hybrid DFT (HSE06) predicts that HfZrMoIr (No. 216) has a computed band gap of 0.00 eV.
hybrid DFT (HSE06) gives CaLuZn4 (F-43m) a computed band gap of 0.00 eV.
HSE06+D3(BJ) gives TaPt2SSe5 (No. 156) (+1.6% biaxial strain in the (0001) plane) a computed band gap of 0.00 eV.
AM05 gives Cs2TiSe3 (No. 63) a computed band gap of 0.90 eV.
hybrid DFT (HSE06) predicts that ZrPdP (No. 189) has a computed band gap of 0.00 eV.
HSE06+D3(BJ) gives ThSe2Cl2 (No. 12) (-1.5% biaxial strain in the (001) plane) a computed band gap of 1.79 eV.
hybrid DFT (HSE06) predicts that TaCo (Pm-3m) (remark: not the ground state) has a computed band gap of 0.00 eV.
HISS predicts that Mg3ZrSc2Pd6 (No. 71) has a computed band gap of 0.00 eV.
hybrid DFT (HSE06) gives NbVO5 (No. 31) (+2.4% biaxial strain in the (001) plane, other dimensions held) a computed band gap of 3.35 eV.
hybrid DFT (HSE06) gives Mg2Cd2Zn2Te5Se (No. 5) a computed band gap of 2.02 eV.
DFT (r2SCAN) gives Sb2AsS2 (No. 12) (at 3 GPa) (remark: doubtful: the gap is so narrow that the bands may be crossed or inverted) a computed band gap of 0.11 eV.
In the lab, unstrained WO3 (P21/c) shows a band gap of 2.8 eV (approximate). DFT (r2SCAN) gives monoclinic WO3 (No. 14) (+1% uniaxial strain along [010]) (remark: doubtful: the cell isn't fully relaxed) a computed band gap of 1.97 eV.